DFT results

We ran r2SCAN meta-GGA on Co2NiPt7Cu6 intermetallic (P1) and found that its magnetization M is 0.4 μ_B/atom.
When YGeBi (Cmcm) is calculated with HSE06 hybrid DFT (remark: doubtful: it includes the strain energy of another functional's geometry), the E_f is -0.7 eV/atom.
We ran r2SCAN meta-GGA on the (001) face of LaNiAu2 intermetallic (Cmcm) (15.0 Å slab) and found that its D(E) averaged from about 0.2 eV below to about 0.2 eV above E_F is 0.463 states/eV per atom.
When the neutral antimony vacancy (site 2 of 2) in InAl3As2Sb2 (R3m) (cell size N_atoms = 32) is calculated with DFT (PBEsol) (remark: doubtful: a missing or small moment may come from starting with too little spin, or none), the calculated ε(lowest unoccupied) − ε(highest occupied) is 0.000 eV.
When the hafnium titanium bismuth phosphide Hf3TiBi2P2 (P3m1) is calculated with DFT (PBEsol), the D(E) averaged from about 0.4 eV below to about 0.4 eV above E_F is 0.358 states/eV per atom.
We ran PET-OMat-S (machine-learned potential) on palladium replacing indium in delafossite silver indium oxide (substituted fraction x = 1/7) and found that its ΔE_sub is 3.2 eV.
When the gold tin antimonide AuSn4Sb3 (Pmn2_1) is calculated with r²SCAN+SOC, the D(E) averaged from about 0.4 eV below to about 0.4 eV above E_F is 0.166 states/eV per atom.
When V2Se3SN6Cl4 (P1) is calculated with r²SCAN+D3(BJ), the density is 3.280 g/cm^3, the avg. NN distance r_NN is 1.846 angstrom, the unit-cell edge length a is 5.673 angstrom, the cell length b is 7.048 angstrom, the unit-cell parameter c is 7.808 angstrom and the average distance between S and its 2 nearest neighbours is 1.557 angstrom.
We ran DFT (PBEsol) on a neutral Rh-on-Ca antisite in Ca2RhZn3 (R-3m) (24-atom cell) and found that its D(E) averaged from about 0.4 eV below to about 0.4 eV above E_F is 0.504 states/eV per atom.
When a freestanding sheet of palladium vanadium sulfide Pd3V2S8 (P-3m1) (2-layer-thick film) is calculated with vdW-DF, the E_vac − E_CBM is 5.3 eV.
When MgCu2SiSe4 (Pmn2_1) is calculated with MS1, the calculated max. energy gap near E_F is 1.350 eV and the calculated ε(lowest unoccupied) − ε(highest occupied) is 1.350 eV.
When the (100) face of rubidium difluoroiodate (Pca2_1) (4.2 Å slab) is calculated with r²SCAN+rVV10, the E_vac − E_CBM is 2.4 eV.